Computed values

With PBE, we obtain for TbNiPb4 (Cmcm) a lattice parameter along the a axis of 4.332 Å, a b-axis lattice constant of 21.85 Å and a length of lattice vector c of 6.740 Å. Calculations on MnFe2Ni5 (C222) (+3% biaxial strain in the (001) plane, other dimensions held) with MACE-MPA-0 (machine-learned potential) yield an E_strained − E_unstrained of 24.55 meV/atom and an avg. in-plane stress (+ = tension) of 10.64 GPa. With PBE, we obtain for ordered PtGe₀.₅Si₀.₅ (Pmc2₁, orthorhombic) a density of states within about 0.2 eV of the Fermi energy of 0.231 states/eV per atom. With MACE-MPA-0 (machine-learned potential), we obtain for PbZnTe₂ (P-4m2, tetragonal) a formation energy per atom of -0.3 eV atom⁻¹. With CHGNet 0.3.0 (machine-learned potential), we obtain for K5AuAs2 (P63/mmc) (+1.6% biaxial strain in the (10-10) plane, other dimensions held) an E_strained − E_unstrained of 1.694 meV/atom and an avg. in-plane stress (+ = tension) of 0.446 GPa. With PBE, we obtain for SbP₄TaO₁₀ (Pc, monoclinic) a formation energy per atom of -1.7 eV atom⁻¹. With PBEsol, we obtain for rutile-type ZrO₂ ((001) in-plane biaxial strain of -1%) a lattice strain perpendicular to the (001) planes of 0.678 %. Calculations on SnSi₅ (C2/m, monoclinic) with PBEsol (remark: doubtful: the gap is so narrow that the bands may be inverted) yield a hole effective mass mh* harmonically averaged over directions of 0.182 m_0.